Calculated properties

aqueous conversion of [MoO(C6H4O2)(C6H5O2)2] (distorted octahedral, singlet, ligand bound by 4 phenolic O and 1 phenolic OH, protonated at coordinated phenolic O and phenolic O) to [MoO(C6H4O2)(C6H5O2)(C6H6O2)(OH)] (octahedral, singlet, ligand bound by 3 phenolic O and 1 phenolic OH, protonated at coordinated phenolic O and phenolic O ×2), balanced by liquid water; ligand, in any protonation state: catecholate; PBE0-D3(BJ)/SMD//B3LYP-D4 with no outer waters (remark: not checked against measurements); standard Gibbs energy change (ΔG°, 25 °C): 28.1 kJ mol⁻¹
NiAl(001)/PbZr0.5Ti0.5O3(001)/NiAl(001) capacitor (P4mm film, Ni-terminated electrodes) under short-circuit boundary conditions, 17 cation planes thick, ending in PbO, ordered alloy, CsCl-type NiAl strained to fit the film, abrupt single-domain model; RPBE on r2SCAN+rVV10 geometries (remark: the same calculation in r2SCAN+rVV10 missed its lab check; includes any change in the interface's bonding); ferroelectric modulation of the electron barrier height (polarisation away from minus towards the electrode): 0.71 eV
silicon, In on a lattice site paired with a Ni interstitial, charge -1, atom: In with 4 Si at 2.53 Å and 1 Ni at 3.07 Å, part of the defect; HSE06 ΔSCF on r2SCAN geometries (remark: such values missed their lab check, which had only other elements; one k-point can split like atoms by about 0.3 eV); In 3d core-level shift with respect to In_Si in the -1 charge state: 0.07 eV
MoCl5 + HBr → MoBrCl4 + HCl (gas-phase protonolysis); PW6B95-D3(BJ)//ωB97X-D3(BJ) (remark: the same calculation in ωB97M-V missed its lab check on activation energies); enthalpy barrier at 298 K with respect to the free reactants on the doublet potential energy surface: 11.2 kJ mol⁻¹
a-SiOC (9 at.% C, H-free, Si42C10O64 supercell), reaction Si-O + H2S → Si-SH + H-O of one molecule with one Si-O bond, at one 1.66 Å bond picked as typical, with the attacked Si bonded to 3 O and 1 C, and the leaving O to 2 Si at an angle of 129° to the bond, in the product; r2SCAN+rVV10 (remark: the glass is a bond-switching model; other bonds change too); partial charge of the attacked silicon from Bader analysis: 3.02 e; AIM charge on the departing oxygen atom: -1.43 e; net atomic charge of the molecule's S from Bader analysis: -0.61 e; partial charge (Bader) on the transferred H: 0.63 e
amorphous InGaZnO4 network, one Ar atom, at one cell's lowest site, centred 1.12 Å from the nearest atom of the undisturbed glass, closest contact Ar to O 2.69 Å; r2SCAN+rVV10 (remark: not checked against measurements; a learned potential made the glass; bonds of the glass change); solution energy E_sol (gas-phase reference, negative = bound): 1.33 eV; zero-point vibrational energy (ZPVE) correction to the solution energy: 0.03 eV
gaseous RhCp(CO)(thf)⁻, doublet, in loosely held pieces, anion of: carbonyl(cyclopentadienyl)(tetrahydrofuran)rhodium; ωB97X-D3(BJ); shortest Rh–C distance: 1.800 Å
thermal ALD of ZrSi2 on Si-terminated ZrSi2(021) (axes c < a < b) from ZrCpCl3, then SiCl4, then H2, doses: 10 Pa for 2 s then 100 Pa for 10 s then 100 Pa for 10 s, with 5 s purges; a mean-field microkinetic model on rev-vdW-DF2 (worse than guessing on published processes) (remark: this model missed its lab check; the model has no sink for the precursor's carbon, so any that stays limits growth; some by-products' volatility is assumed; no growth of ZrSi2, with solid C favoured; that may be false, as this functional puts deposition too far uphill); net Si deposition per ALD cycle at 400 °C: 0.20 atoms/nm²; net Zr deposition per ALD cycle at 400 °C: 0.099 atoms/nm²
β-gallium oxide, Be replacing Ga paired with Zr replacing Ga, charge +1, spin 1/2, on the Ga site with 4 O at a mean 1.84 Å and the Ga site with 6 O at a mean 2.00 Å, about C1 symmetry, nucleus: Zr with 6 O at 2.02 to 2.16 Å, part of the defect, 4.69 Å from the atom with the most spin; r2SCAN on HSE06 geometries (remark: the isotropic part lacks core polarization; in a test radical the isotropic part was over 25% off the all-electron value); anisotropic component (A∥ − A_iso)/2 of the ⁹¹Zr hyperfine tensor: -0.07 MHz
SiH2I2* → SiHI2* + H* step on Si-terminated t-MoSi2(112) at a N(CH3)2 precoverage of 4.0 nm⁻², 1.24 nm² cell; harmonic transition-state theory on rev-vdW-DF2 (remark: this method missed its lab check on clean surfaces' barriers); log10 kf(200 °C) in s⁻¹: 2.5; log10 kf(300 °C) in s⁻¹: 4.1; log10 kf(400 °C) in s⁻¹: 5.3; log₁₀ of the reaction probability per gas-surface collision at 300 °C, without blocking by the layer: -9.5
TiSi2 (space group Cmcm), Nb migration by the interstitial mechanism, axes a < c < b; optB86b-vdW on r2SCAN geometries (remark: not checked against measurements); Em in the (010) plane: 2.01 eV; 3D migration barrier: 3.20 eV; formation energy of the highest transition state for Nb migration, referenced to bulk Nb: 6.21 eV; relative energy of the true interstitial configuration, referenced to the most stable configuration with the atom on a host site: 0.84 eV; interstitial migration energy Em along a path that never takes a substitutional site: 2.24 eV
H interstitial in amorphous In-Al-Zn-O (In:Al:Zn = 3:1:2), 154-atom sample no. 5; r2SCAN + transition-state theory (remark: a learned potential made the glass; the activation energy is too high, to judge by measurements on In-Ga-Zn oxides); Arrhenius Ea of defect diffusivity D, charge +1, 100–400 °C: 1.20 eV; log D0 (base 10, D0 in cm²/s) from the Arrhenius relation D = D0 exp(-Ea/kT), q = +1, 100 to 400 °C: -1.9
wurtzite AlN (space group P63mc), B on Al's site next to Ca on Al's site, charge 0, spin 1/2, about Cs symmetry, nucleus: N with 3 Al at 1.91 to 1.92 Å, with the most spin; PBEsol on HSE06 geometries; ¹⁴N Fermi contact hyperfine constant: 18.1 MHz; dipolar hyperfine coupling T of ¹⁴N (A∥ = A_iso + 2T): 30.9 MHz; CQ(¹⁴N): 4.70 MHz; spin-up minus spin-down electron count in the atom's Voronoi cell: 0.689 electrons
O vacancy near the interface of orthorhombic Hf0.5Zr0.5O2(100) on amorphous Al2O3, 0.1 Å into the amorphous Al2O3 from interface 2, at a site bonded to 2 Al + 1 Hf + 1 Zr; TASK (remark: one site in one model; a broken-symmetry spin state; the same calculation in HSE06 missed its lab check); Et − EV (-1/-2, o-Hf0.5Zr0.5O2): 5.01 eV
amorphous In-Ga-Zn oxide (In:Ga:Zn = 2:1:3), Zn atom (neighbours O at 1.93, 1.96, 2.05 and 2.08 Å; nearest metal Zn at 2.94 Å), defect-free, quenched sample 7; HSE06 ΔSCF on r2SCAN geometries (remark: not checked against measurements; a learned potential made the glass); ΔEB(Zn 2p) with respect to the pristine-film Zn average: 0.03 eV
threefold-coordinated Ge atom with one dangling bond and three O neighbours, near the interface between GeO2 and Ge(001), 3.7 Å into the amorphous GeO2 from interface 2, total charge 0, reaction: Ge• + H2O → Ge-OH + H; r2SCAN+rVV10 (remark: one path at one site in one model; the released atom ends up bonded, not free; not checked against measurements); ΔETS vs. DB⁰ + H2O(g): 1.07 eV; ΔEFS vs. DB⁰ + H2O(g): -0.48 eV